[r2SCAN] Si [Fd-3m], interstitial H at the Lomer edge dislocation, Burgers vector 1/2⟨110⟩, line along ⟨110⟩, glide plane (001), core structure: 5/7 ring, one defect per 15.4 Å of line (remark: the crystal between the cell's cores is strongly sheared): d_NN(H) at the dislocation core, q = 0 = 1.71 Å, Loewdin partial charge of the hydrogen atom at the dislocation core, for overall defect charge 0 = -0.08 e, local magnetic moment of H at the dislocation core, charge state 0 (Hirshfeld partitioning) = 0.03 Bohr magnetons, distance of the lowest-energy site from the dislocation core centre, charge state 0 = 2.6 Å, percentage excess in Voronoi volume, in the pristine core, at its preferred site in charge state 0 = 9.9 %
[r2SCAN] SiC [P63mc], H_i at the 90° C-core Shockley partial in the basal plane, 4H polytype, Burgers vector 1/3⟨1-100⟩, line along ⟨11-20⟩, glide plane (0001), core structure: glide set, with the single-period reconstruction, one defect per 12.3 Å of line: d_NN(H), bulk, q = +1 = 1.11 Å, q_Löwdin(H), bulk, defect charge +1 = 0.27 e
[PBEsol] Rh [Fm-3m], hydrogen interstitial at an edge dislocation with Burgers vector b = 1/2⟨110⟩, slip vector 1/2⟨110⟩ on (111), line sense along ⟨112⟩, one defect per 9.3 Å of dislocation length: distance between H and its closest neighboring atom in the bulk = 1.93 Å, q_Löwdin(H), bulk = -0.11 e
[r2SCAN] GaN [P63mc], H substituting for N at a mixed (a+c) threading dislocation, slip vector 1/3⟨11-23⟩, slip plane (1-100), line sense [0001], minimum-energy core found, single defect in a cell 10.4 Å long along the line: d_NN(H) at the dislocation core, q = +2 = 1.67 Å, Loewdin partial charge of the hydrogen atom at the dislocation core, for overall defect charge +2 = -0.11 e, distance of the lowest-energy site from the dislocation core centre, charge state +2 = 4.7 Å, percentage excess in Voronoi volume, in the pristine core, at its preferred site in charge state +2 = 3.2 %